Computed values

[ωB97X-D3(BJ)] gaseous V(OMe)⁺, quartet, cation of: methoxovanadium: zero-point energy EZP = 1.120 eV, lowest harmonic wavenumber ν̃_min = 62 cm^-1, maximum harmonic vibrational wavenumber = 3179 cm^-1
[ωB97X-D3(BJ)] gaseous SiFI⁻, doublet, anion of: fluoroiodosilylene: zero-point energy EZP = 0.071 eV
[ωB97X-D3(BJ)] gaseous CoH2F⁺, quartet, rearranged, cation of: fluorodihydridocobalt: zero-point energy EZP = 0.425 eV
[ωB97X-D3(BJ)] gaseous Co(O)H⁺, quartet, rearranged, cation of: hydridooxocobalt: zero-point energy EZP = 0.325 eV
[ωB97X-D3(BJ)] gaseous Rh(EtCp)(cod), name: (1,5-cyclooctadiene)(ethylcyclopentadienyl)rhodium: zero-point energy EZP = 8.899 eV
[ωB97X-D3(BJ)] gaseous TiF4(NMe3), name: tetrafluoro(trimethylamine)titanium: zero-point energy EZP = 3.657 eV
[ωB97X-D3(BJ)] gaseous MoO2Me⁻, triplet, anion of: methyldioxomolybdenum (remark: a ground state's spin is unsure): zero-point energy EZP = 1.077 eV, lowest harmonic wavenumber ν̃_min = 61 cm^-1, maximum harmonic vibrational wavenumber = 3083 cm^-1
[ωB97X-D3(BJ)] gaseous In(O2CH)2, name: bis(formato)indium: zero-point energy EZP = 1.284 eV